Calculated properties

We ran LAK with a full core hole on r2SCAN geometries on an O atom (neighbours Ga at 1.81 Å (which has 4 O), Ga at 1.84 Å (4 O), Zn at 2.11 Å (4 O); 3.52 Å from the defect) at an O vacancy (charge +2; the missing O was bonded to 2 Ga and 1 Zn; nearest metals Zn at 2.5 Å, Ga at 2.9 Å, Ga at 2.9 Å, Zn at 2.9 Å and Ga at 3.1 Å) in non-crystalline Ga-Zn oxide of metal composition Ga:Zn = 1:1 (1 eV smearing, energy calibration from the experimental ZnO peak position) (remark: not checked against measurements; a learned potential made the glass; includes a lasting rearrangement of the glass) and found that its oxygen K-edge photoabsorption cross section at peak 1 of 3 is 1.13 Mb, its maximum cross-section σ_max of O K-edge absorption peak 2 of 3 is 0.75 Mb and its O K-edge NEXAFS cross section at the 3rd of 3 maxima is 0.49 Mb. When a surface Al atom (bonded to 7 Al, and to Cl and Ta of the adsorbate; 0.3 Å above the adsorbate-free surface's top heavy atom) beside the adsorbed product of the step TaCl5 → TaCl4* + Cl* on pristine aluminum (111) substrate (surface coverage 0.91 nm⁻²) is calculated with RPBE ΔSCF on r2SCAN+rVV10 geometries (remark: its lab check passed, but had no case like this; the product may have lower forms), the Al 2p3/2 core-level binding energy relative to EF (calibrated against one experimental peak) is 73.17 eV and the Al 2p3/2 core-level shift with respect to the substrate line is 0.53 eV. When inward diffusion of N at the Si-terminated hexagonal MoSi2(10-11) surface (the most weakly bound atom of an adsorbed layer of 5.6 N atoms/nm² (4 per cell), with the others left on the surface, from its most stable site up to 2.15 Å deep to that 2.15 to 4.3 Å deep) is calculated with RPBE + harmonic transition-state theory on rescaled rev-vdW-DF2 geometries and vibrations (remark: not checked against measurements; the layer reconstructs the surface, and other reconstructions may be lower; metastable, as a structure with another adatom moved lies lower; a lower route may have been missed), the log₁₀ rate constant (s⁻¹) at 200 °C is -10.5, the log₁₀ rate constant (s⁻¹) at 300 °C is -6.4 and the log₁₀ rate constant (s⁻¹) at 400 °C is -3.5. We ran r2SCAN+rVV10 on rev-vdW-DF2 geometries on an ordered monolayer of the alkyne C12H5F17 (R-C≡CH → RCC* + ½ H2, R = 1H,1H,2H,2H-perfluorodecyl) on pristine (0001) facet of Co (molecules packed at 2.72 per nm², 1 to a cell) (remark: not checked against measurements; uncertain by about 0.2 μB) and found that its FM slab spin moment difference, coated minus uncoated is -0.6 μB per molecule. When an O atom (neighbours Zn at 1.98 Å (which has 4 O), In at 2.05 Å (4 O), In at 2.07 Å (5 O); 2.35 Å from the defect) at an O vacancy (charge +2; the missing O was bonded to 2 In and 2 Zn; nearest metals In at 2.4 Å, In at 2.5 Å, Zn at 2.6 Å, Zn at 2.6 Å and Zn at 3.4 Å) in amorphous In-Zn oxide (In:Zn = 1:5) (1 eV broadening, energy scale calibrated to ZnO's measured peak) is calculated with r2SCAN with half a core hole (remark: such values missed their lab check; a learned potential made the glass), the X-ray absorption onset E_onset at the O K edge (0.25 Mb criterion) is 531.11 eV, the intensity-weighted mean energy of the O K-edge absorption (528–548 eV) is 538.24 eV, the O K-edge NEXAFS peak position (1st of 3) is 532.7 eV, the photon energy of O K-edge absorption peak 2 of 3 is 535.8 eV and the O K-edge absorption peak energy (3rd of 3 peaks) is 541.0 eV. We ran r²SCAN on dimolybdenum carbide (Mo2C) in Pbcn (ζ-Fe2N-type, axis choice a < c < b, pulled along [010] under uniaxial-stress conditions) and found that its volume strain εV in tension at ε = 1% is 0.5 %, its volume strain εV in tension at ε = 2.5% is 1.1 %, its volume strain εV in tension at ε = 5% is 2.3 %, its volume strain εV in tension at ε = 7.5% is 3.5 % and its volume strain εV in tension at ε = 10% is 4.7 %. When Si on Ga's site next to interstitial F in wurtzite GaN in P63mc (charge 0, Cs symmetry, local vibrational mode: the 2nd highest of 10 found about its light atoms) is calculated with HSE06 at r2SCAN's lattice (remark: further local modes may be missing), the mode frequency (harmonic) is 791 1/cm. We ran PBEsol on HSE06 geometries on the yttrium-aluminum pair (Y_Zr–Al_Zr) in monoclinic zirconia in P21/c (charge -1, spin 1/2, about C1 symmetry, nucleus: Zr with 7 O at 2.03 to 2.35 Å, 2.17 Å from the atom with the most spin) (remark: this charge is never the stable one) and found that its ⁹¹Zr quadrupole coupling constant CQ is -36.3 MHz and its site spin magnetisation (Voronoi-cell integration) is -0.013 electrons. We ran r2SCAN ΔSCF on an O atom (neighbours Ga at 1.86 Å (which has 4 O), In at 2.16 Å (5 O), In at 2.46 Å (6 O); 2.06 Å from the defect) at an O vacancy (charge +2; the missing O was bonded to 2 In and 1 Ga; nearest metals Ga at 2.1 Å, In at 2.4 Å, In at 2.4 Å, In at 3.5 Å and Ga at 3.7 Å) in amorphous In-Ga-Zn-O (In:Ga:Zn = 3:2:1) (remark: not checked against measurements; a learned potential made the glass; without the cell's charged background, about 0.2 eV higher per unit of positive charge) and found that its core-electron binding energy shift ΔCEBE of O 1s from the O mean in the defect-free film is 0.12 eV. When the recoil ejection of HfF5 from the surface of reconstructed bare monoclinic HfO2(001) with O then replaced by 2 F at 8.5 per nm² (kick along the outward surface normal applied to HfF5 as a unit, bridging ligands included, 1 Hf-O, 1 Hf-F and 5 F-Hf surface bonds, Hf 1.57 Å beneath the topmost atom, 1.06 nm² supercell, T = 0 K) is calculated with PBEsol on r2SCAN geometries (remark: not checked against measurements), the E_removal (neutral HfF5 to infinite separation, unrelaxed) is 13.06 eV. We ran RPBE on scandium nitride (ScN) in Fm-3m (under (001)[110] shear, all other stress components relaxed) (remark: not checked against measurements; in r2SCAN an instability sets in before the peak) and found that its shear strain (engineering) at peak stress is 24.5 %. When the band of the rock of CH2 bonded to C and three Ru (one mode per cell) at the reacting site before the step ZnEt* → Zn* + Et* (earlier: ZnEt2 dissociates at its bond to Et) on pristine Ru(0001) slab (simulation cell of 1.0 nm²) is calculated with r2SCAN+rVV10 (remark: such values missed their lab check in r2SCAN+rVV10), the harmonic normal-mode frequency is 618 1/cm and the harmonic wavenumber ν̃ of the deuterated analogue (D instead of H) is 464 1/cm. When loss of CH3 from surface-bound AlMe2Cp, with both fragments left adsorbed, on Al/Ru-terminated RuAl(110) is calculated with harmonic transition-state theory on optB88-vdW//rev-vdW-DF2 (remark: the same calculation in rev-vdW-DF2 missed its lab check on barriers; an adsorbate's ring lies on the surface, and has nearly left its metal; no saddle was found on the path), the log10(kf/s⁻¹) at 200 °C is 13.0, the log10(kf/s⁻¹) at 300 °C is 13.1, the log10(kf/s⁻¹) at 400 °C is 13.1 and the log10 of the site-normalized backward rate constant in s⁻¹ at unit coverages, 300 °C is 12.5. We ran r2SCAN+rVV10 on the etch step (*O)3Si(OH) + HF(g) → (*O)2SiF(OH) + *OH (HF breaking the Si-O back bond) on α-quartz SiO2(10-10) surface with 7.6 vicinal Si-OH groups per nm² (in-plane cell area of 1.31 nm²) and found that its change in outward dipole moment per cell from the initial surface to the adsorbed products is -0.01 e Å. We ran r2SCAN+rVV10 on the band of the bend of SiH bonded to three Si (2 modes per cell) at the reacting site after the step SiH2Cl2(g) → SiHCl2* + H* (at the two atoms of one dimer (bare Si and bare Si)) on clean 2×1-reconstructed Si(001) surface (simulation cell of 2.4 nm²) (remark: not checked against measurements; the product may have lower forms) and found that its IR band intensity per simulation cell (electric field along the surface normal) is 0.6 km/mol. We ran rev-vdW-DF2//r2SCAN+rVV10 on the etch step (*N)SiF3 + ClF3(g) → *N(ClF2) + SiF4(g) (ClF3 breaking the last Si-N back bond; once the site has reacted with 2 HF) on β-Si3N4 (0001) slab with 6.0 surface NH2 and 6.0 surface NH per square nanometer (cell area 1.50 nm²) (remark: not checked against measurements) and found that its net reaction energy including product desorption, relative to the separated reactants is -2.55 eV. We ran rev-vdW-DF2 on the reaction AlH3(N(CH3)3)* → AlH2(N(CH3)3)* + H* on Al/Ir-terminated IrAl(110) precovered with 2.9 PF3 per nm² (A = 1.02 nm²) (remark: this method missed its lab check on clean surfaces' barriers) and found that its transition-state energy relative to the gas-phase reactant is -3.10 eV and its change in apparent activation energy relative to the clean surface, both measured from the gas phase is 0.40 eV. We ran PBEsol on HSE06 geometries on a rhodium-on-gallium substitution (Rh_Ga) in monoclinic gallium oxide (charge +1, spin 1/2, on the Ga site with 6 O at a mean 2.00 Å, about Cs symmetry, nucleus: Ga with 4 O at 1.82 to 1.90 Å, 3.34 Å from the atom with the most spin) (remark: the isotropic part lacks core polarization) and found that its isotropic hf interaction constant a of ⁶⁹Ga is 22.1 MHz and its ⁶⁹Ga anisotropic hyperfine parameter b (A∥ = a + 2b) is 2.84 MHz. When perovskite-phase BaZrO3 with In occupying 1 of the Zr sites and F occupying 1 of the O sites in 8 formula units (lowest-energy configuration found, zero stress, space group Pm, pseudocubic axes with a ≤ b ≤ c) is calculated with PBEsol on r2SCAN+rVV10 geometries (remark: not checked against measurements; its symmetry isn't settled), the average Born effective charge of Ba along the a axis is 2.69 e, the mean Born charge of barium in the b direction is 2.75 e, the average c-axis Born charge of barium is 2.78 e, the average Born effective charge of Zr along the a axis is 5.97 e, the mean Born charge of zirconium in the b direction is 5.98 e and the average c-axis Born charge of zirconium is 5.79 e. When the reaction Cu(P(CH3)3)(acac)* → Cu(P(CH3)3)* + acac* on Al-terminated θ-CuAl2(001) precovered with 10.9 Al per nm² (1.83 nm² cell, acac: acetylacetonate) is calculated with harmonic transition-state theory on optB88-vdW//rev-vdW-DF2 (remark: the same calculation in rev-vdW-DF2 missed its lab check on clean surfaces' barriers; the saddle has no imaginary mode on a rigid slab; an earlier saddle may be higher), the log10 of the reactive sticking coefficient at 300 °C is 0.0. When Al on B's site next to C on B's site in h-BN in P63/mmc (at the measured lattice, charge -1, C1 symmetry) is calculated with r²SCAN (remark: the defect's name may not fit its relaxed structure), the defect bond length d_C-N (shortest) is 1.313 Å and the total spin magnetic moment is 0 μB. We ran B2GP-PLYP-D3(BJ)//ωB97X-D3(BJ) on the gas-phase ion-pair formation e⁻ + Co(NMe2) → Co⁻ + NMe2⁺ (rearranged) + e⁻ (remark: not checked against measurements; a ground state's spin is unsure) and found that its thermodynamic threshold (T = 0 K) is 6.70 eV. We ran r2SCAN+rVV10 on a cobalt-on-germanium substitution (Co_Ge) in cristobalite-like germanium diselenide in I-42d and found that its number of unpaired electrons (q = -2) is 3 and its μ_Co in the PAW sphere at defect charge state q = -2 is 2.32 μB. When the oxygen-oxygen pair (O_S–O_S) in molybdenite (molybdenum disulfide) in P63/mmc (2H polytype, at the measured lattice, charge 0, D3h symmetry, local vibrational mode: the 2nd highest of 4, shared by the defect's O and O) is calculated with r²SCAN, the harmonic isotopic frequency shift on replacing ¹⁶O with ¹⁸O at both O sites of the defect is -18.7 1/cm. When the gas-phase dissociative electron attachment e⁻ + TiCpBr2 → TiBr2 + Cp⁻ is calculated with CCSD(T)//ωB97X-D3(BJ) (remark: not checked against measurements; some of this molecule's thresholds have a large triples correction), the thermodynamic threshold (T = 0 K) is 2.47 eV. When CH3CH2I on Rh(111) + 2.5 Me-amd/nm² precoverage (1.57 nm² cell, Me-amd: N,N'-dimethylacetamidinate) is calculated with rev-vdW-DF2 (remark: this method missed its lab check on clean surfaces), the adsorption energy E_ads (negative = bound) is -1.03 eV. We ran r2SCAN-D4//ωB97X-D3(BJ) on the protonolysis reaction SiH3OCH3(g) + H2(g) → SiH4(g) + CH3OH(g) (remark: the same calculation in ωB97M-V missed its lab check on activation energies) and found that its enthalpic barrier at 298 K from infinitely separated reactants along the singlet reaction path is 200.6 kJ/mol. When the reaction Cl(g) → Cl(surface) on initially bare Au(111), after adsorbing 3.4 Cl per nm² (0.87 nm² cell) is calculated with RPBE//r2SCAN+rVV10 (remark: r2SCAN+rVV10 missed its lab check), the average reaction energy from zero to this coverage is -1.82 eV. When the gas-phase reaction Hf(N(CH3)2)3Cp + cyclo[NHSiH2NHSiH2] → Hf(NHSiH2NHSiH2(cyclo[CHCHCHCHCH]))(N(CH3)2)3 (second reactant: a molecular model of a silazane ring of two Si; surface modeled: silicon nitride) is calculated with transition-state theory with Eckart tunneling on r2SCAN-D4//ωB97X-D3(BJ) (remark: not checked against measurements; another of the model's groups binds in the highest saddle, which may lie too low; a structure keeps a stray imaginary mode; part of the path wasn't followed, so the barrier may be higher), the log₁₀ of the rate coefficient in cm³ molecule⁻¹ s⁻¹ at 100 °C in the high-pressure limit is -24.7, the log₁₀ of the rate coefficient in cm³ molecule⁻¹ s⁻¹ at 200 °C in the high-pressure limit is -23.0, the log₁₀ of the rate coefficient in cm³ molecule⁻¹ s⁻¹ at 300 °C in the high-pressure limit is -21.8 and the log₁₀ of the rate coefficient in cm³ molecule⁻¹ s⁻¹ at 400 °C in the high-pressure limit is -21.0. When the reaction Mo(cyclo[C(CH2)CHCHCHCHCH])(PhMe)* → Mo(PhMe)* + cyclo[C(CH2)CHCHCHCHCH]* on Mo(110) precovered with 9.1 O per nm² (1.75 nm² cell) is calculated with rev-vdW-DF2 (remark: this method missed its lab check on clean surfaces' barriers; the saddle has no imaginary mode on a rigid slab; the saddle is mainly another motion than the bond's breaking), the activation energy from the adsorbed reactant is 0.39 eV and the activation barrier for the back reaction starting from separately adsorbed products is 1.25 eV. When the bimolecular gas-phase exchange Sn(CH3)4 + Si2H6 → SnH(CH3)3 + CH3SiH2SiH3 is calculated with ωB97X-D3(BJ), the singlet TS entropy relative to isolated reactants (T = 298 K, p = 1 bar) is -156.3 J/(mol K) and the ZPE correction to the singlet barrier height measured from the isolated reactants is 5.2 kJ/mol. We ran r2SCAN-D4//ωB97X-D3(BJ) on the gas-phase dissociative electron attachment e⁻ + BCl2(hfac) → BCl2 + hfac⁻ (hfac: hexafluoroacetylacetonato) (remark: not checked against measurements) and found that its thermodynamic threshold (T = 0 K) is 1.24 eV.